Simulation summary

At the linear response in r²SCAN level, Ti2NbC2N in P-3m1 (spin-orbit: if heavy) shows an electron-phonon coupling parameter λel-ph of 0.59.
At the linear response in r²SCAN level, YMg5Zr4 in Cmmm (spin-orbit: if heavy) shows an electron-phonon coupling parameter λel-ph of 0.58.
According to linear response in r²SCAN, TbScSe2 in R-3m has an electron-phonon coupling parameter λel-ph of 0.90.
At the linear response in r²SCAN level, Zr5TiN6 in C2/m shows an electron-phonon coupling parameter λel-ph of 0.88.